| compound | case | theory | magnitude of z relative to the sheet midplane [angstrom] | Bader charge of Ag [e] | Hirshfeld spin moment of Ag [μB] | spin moment of the whole cell (N↑ − N↓) [μB] | nearest-neighbor Ag–N distance [angstrom] | nearest-neighbor Ag–B distance [angstrom] |
|---|---|---|---|---|---|---|---|---|
| one Ag atom on free-standing monolayer h-BN with a single B vacancy, at 2% biaxial tension | at the transition state for crossing the sheet | r2SCAN+rVV10 | 0.58 | 0.89 | 0.00 | 0 | 1.93 | 2.48 |